Simulation summary

When an O atom (bonded to 3 In; to 3 In and 1 Zn without the defect; 3.18 Å from the defect) at interstitial H (charge -1; as a hydroxyl; nearest metals Ga at 2.5 Å, In at 2.7 Å, Zn at 3.0 Å, In at 3.4 Å and In at 3.5 Å) in a-InGaZnO4 (cooling rate 270 K/ps) is calculated with HSE06 on r2SCAN geometries (remark: such values missed their lab check; a learned potential made the glass; it may ionize in a larger cell; metals trap two of the electrons, and in HSE06 such forms are almost never as stable as charge +1), the electric quadrupole coupling constant C_Q of the O-17 nucleus is 3.52 MHz.